Computed values

Task: estimate the r2SCAN+U result for BaSr3Mn4O12 [P-6m2].
Answer: maximum local magnetic moment 2.54 μB, μ_0M_s 0.00 T and FM stabilisation energy against the most favourable competing order -67 meV per magnetic atom

Q: What does r2SCAN+U give for rhombohedral BiFeO3?
A: The maximum local magnetic moment is 3.90 μB, the μ_0M_s is 0.00 T and the FM stabilisation energy against the most favourable competing order is -210 meV per magnetic atom.
Experimentally, BiFeO3 (R3c) has an ordered moment of 3.75 μB (R3c, for Fe). Experimentally, BiFeO3 (R3c) has a saturation magnetisation of 0.0013 T (298 K, approximate, epitaxial film of an antiferromagnet).

Q: What does r²SCAN give for Ba4Ir6O19 [I23]?
A: The maximum local magnetic moment is 0.43 μB, the μ_0M_s is 0.00 T, the modulus of the electron spin polarization P(E_F) is 0.00 % and the FM stabilisation energy against the most favourable competing order is -8 meV per magnetic atom.

Task: estimate the r2SCAN+U result for CuNb2O6 [P21/c].
Answer: maximum local magnetic moment 0.74 μB, μ_0M_s 0.00 T and FM stabilisation energy against the most favourable competing order -1 meV per magnetic atom